Computed values

Task: estimate the r2SCAN+rVV10 result for one H2O molecule in a-SiCN:H with 21 at.% H (modeled as Si46N32C26H28) (at the bottleneck of one cell, ring of 11 Si, 5 C and 6 N atoms, centered 1.71 Å from the nearest atom of the unperturbed glass, shortest contact H–H 1.60 Å) (remark: the glass is a bond-switching model; for the intact gas, which may also react with the glass).
Answer: jump distance 3.6 Å, maximum displacement of any glass atom between the initial and final states of the hop 0.5 Å, ΔE‡ for that one hop from the shallower to the deeper site (coarser settings) 0.37 eV and hopping barrier for that one jump from its deeper minimum, using coarser settings 0.51 eV

Task: estimate the hybrid DFT (HSE06) result for V_O-V_Si in zircon-type hafnium orthosilicate (charge -3, spin 1/2, about Cs symmetry, nucleus: O with 2 Hf at 1.92 to 1.98 Å, 4.51 Å from the atom with the most spin).
Answer: oxygen-17 hyperfine interaction tensor eigenvalue closest to zero -2.20 MHz, intermediate-magnitude principal value of the ¹⁷O hyperfine tensor -2.48 MHz, ¹⁷O principal hyperfine coupling constant (largest in magnitude) -10.6 MHz and A_iso^core(¹⁷O) 1.93 MHz

Task: estimate the CCSD(T)//PBE0-D3(BJ) result for the gas-phase reaction AsEt3 + H2O → AsEt2(OH) + C2H6 (remark: not checked against measurements).
Answer: reaction enthalpy at 298 K -17.7 kJ/mol

Q: What does scalar-relativistic PBE0 give for an isolated system of one neutral copper atom and one neutral platinum atom (lowest state identified, atoms colliding head-on, vs. initial relative kinetic energy) (remark: not checked against measurements; lacks spin-orbit coupling, which matters here)?
A: The closest-approach distance at 1 eV is 1.796 Å, the closest-approach distance at 3 eV is 1.713 Å, the closest-approach distance at 10 eV is 1.554 Å, the closest-approach distance at 30 eV is 1.352 Å and the closest-approach distance at 100 eV is 1.102 Å.